According to RPBE on r²SCAN geometries, Li in an interstitial position (Liᵢ) in IrO₂ in P4₂/mnm, no. 136 (remark: not checked against measurements) has a solution energy (against bulk Li) of -1.13 eV.
At the r²SCAN ΔSCF on r²SCAN+rVV10 geometries level, an O atom (in C7H9MgO3; bonded to 2 O) of the adsorbed product of the step O-Mg(EtCp)* + O3 → O-Mg(EtCpO3)* (earlier: Mg(EtCp)2 binds at O-H and loses EtCp as EtCpH) on low-cristobalite SiO₂ (101) facet terminated by single silanols at 4.9/nm² (surface coverage 0.61 nm⁻²) (remark: its lab check passed, but had no case like this; the product may have lower forms; less sure, as electrons probably drifted into a level that the hole pulls down) shows a core-level O 1s binding energy (from the vacuum level of the adsorbate-free surface, calibrated to one measured line) of 538.90 eV, a core-level O 1s binding-energy shift (relative to the substrate's own line) of 0.93 eV and a final-state (screening) part of the O 1s shift (relative to the substrate's own line) of -0.76 eV.
According to r²SCAN+rVV10, the band of the rock of CH3 bonded to N (the highest in wavenumber of 3 such; one mode per cell) at the reacting site after the step SiMe3* → SiMe2* + Me* (earlier: SiMe3(NMe2) dissociates at its bond to NMe2) on clean Ru(0001) (1.0 nm² supercell) (remark: the product may have lower forms) has a share of the named motion in the band of 75 %.
At the HSE06 ΔSCF on r²SCAN+rVV10 geometries level, a surface Hf atom (bonded to 7 O, and to F of the adsorbate; 2.4 Å below the adsorbate-free surface's top heavy atom) beside intact adsorbed MoF6 on hydroxylated monoclinic HfO2(-111), with 2.3 terminal OH, 2.3 bridging OH and 2.3 H2O per nm² (coverage 0.76 per nm²) (remark: its lab check passed, but had no case like this; its calibration, in a metal, may not carry over; a bond of the surface opens; less sure for a transition metal in a compound) shows a core-level Hf 4f7/2 binding energy (from the vacuum level of the adsorbate-free surface, calibrated to one measured line) of 21.39 eV.
At the HSE06 on r²SCAN geometries level, a Ga atom (neighbours O at 1.85, 1.85, 1.86 and 1.87 Å; nearest metal Ga at 3.06 Å; 4.67 Å from the defect) at an O vacancy with one H 2.3 Å away (charge 0; as H on metal; the missing O was bonded to 3 Ga; the metals nearest to the vacant site are Ga at 1.8 Å, Ga at 2.0 Å, Ga at 2.2 Å, Ga at 3.1 Å and Zn at 3.4 Å) in gallium zinc oxide (amorphous, 5 Ga per 1 Zn) (remark: a learned potential made the glass; this form is never the stable one in HSE06) shows a net s spin on the atom (in its PAW sphere) of 0.003 electrons, a net p spin on the atom (in its PAW sphere) of 0.002 electrons and a net d spin on the atom (in its PAW sphere) of 0.001 electrons.
At the r²SCAN+rVV10 level, the band of the C-C stretch of CH3 bonded to C (mixed with the rock of CH3 bonded to C; the higher in wavenumber of 2 such; one mode per cell) at the reacting site after the step N-H* + Hf(NEtMe)4 → N-Hf(NEtMe)3* + HNEtMe on silicon (100)-(2×1) surface with one NH₂ group and one hydrogen atom per dimer and the groups lined up on one side of the row (1.2 nm² supercell) (remark: the product may have lower forms) shows a harmonic wavenumber of 1063 cm-1.
At the HISS + one-dimensional multiphonon theory with HSE06 coupling level, N on the O site (NO) in sinoite (Si₂N₂O) (spin state with total moment 1 μB for defect charge 0 and 0 μB for defect charge -1) (remark: from an extrapolated curve; other routes probably dominate; such values missed their lab check badly, and real capture can be far faster) shows a direct multiphonon capture cross-section at 300 K (hole capture at charge -1) of 1.6e-16 cm².
According to RPBE, C diffusion along the Σ3 (111)[1-10] symmetric tilt grain boundary in fcc Ir (remark: the same calculation in r2SCAN missed its lab check) has an activation energy including any defect formation (along [1-10]) of 1.19 eV, an activation energy including any defect formation (along [11-2]) of 1.19 eV, an activation energy in the easiest direction minus the bulk's of -0.30 eV and an activation energy in the easiest direction minus the bulk's, plus the segregation energy of -0.29 eV.